Computed values

We ran r2SCAN on Cd₃Co₂O₆ [C2/m, #12] and found that its ρ is 6.92 g/cm^3, its ΔE vs. competing phases is 75 meV atom⁻¹ and its E_coh per atom is 3.92 eV per atom.